Calculated properties

We ran HSE06 on Ir₄Cu₃ (R3, rhombohedral) and found that its density of states within about 0.2 eV of the Fermi energy is 0.676 states/eV per atom.

When BClBrI (P2₁/m, monoclinic) is calculated with LDA (remark: doubtful: it includes the strain energy of another functional's geometry), the formation energy is -0.69 eV atom⁻¹.

When Cd₃AsClI₂ (Pm, monoclinic) (on the lattice of Cd3SbClI2) is calculated with HSE12s, the calculated band gap E_g is 1.61 eV.

When CuSn4 (Ccce) (+2% uniaxial strain along [010], other dimensions held) is calculated with HISS (remark: doubtful), the energy difference ΔE with respect to the unstrained lattice is 3.308 meV per atom.

We ran PBEsol on Cu₃TaS₂Te₂ (Cmm2, orthorhombic) and found that its frequency of the lowest Γ-point optical mode (negative values denote imaginary frequencies) is 68.10 1/cm, its ε_∞ (isotropic average) is 8.348 and its mean long-wavelength refractive index is 2.889.

When VHf₂NbC₄ (Pmmm, orthorhombic) is calculated with HSE12s, the density of states within about 0.2 eV of the Fermi energy is 0.289 states/eV per atom.

We ran PBEsol on MgInF₆ (Fm3̄m, cubic) and found that its Poisson's ratio (Voigt–Reuss–Hill average) is 0.354.

When CoRu₃Ni₄ (P4/mmm, tetragonal) is calculated with TASK, the net spin moment is 0.79 μB per atom.

When MgZnO2 (P3m1) is calculated with MACE-MPA-0 (machine-learned potential), the formation energy is -2.17 eV atom⁻¹.

When Sc₂AsPO₆ (R3m, rhombohedral) is calculated with r2SCAN, the ε_∞ (isotropic average) is 3.643, the mean long-wavelength refractive index is 1.909 and the optical anisotropy Δn (n_e − n_o) is -0.126.

When Cs2PtCl2Br2 (Pmm2) is calculated with rev-vdW-DF2, the calculated band gap E_g is 1.59 eV.

When Cu₂Ag₂Al (I4/mmm, tetragonal) is calculated with PET-MAD-S 1.6 (machine-learned potential), the frequency of the lowest Γ-point optical mode (negative values denote imaginary frequencies) is 92.21 1/cm.

When Ba₂AuP (R3m, rhombohedral) is calculated with PBEsol (remark: without LO-TO splitting), the highest Γ-point phonon frequency is 202 1/cm.

We ran PBEsol on CaAg₂Ga (R3̄m, rhombohedral) (remark: without LO-TO splitting) and found that its highest Γ-point phonon frequency is 207 1/cm.

When titanium trialuminide (TiAl₃) (Pmmm, orthorhombic) is calculated with HISS (remark: doubtful), the Fermi-surface average of v_F is 5.952 10⁵ m/s.

We ran LDA on Tl₃SO₄F (P4̄3m, cubic) and found that its calculated min. direct gap is 2.913 eV.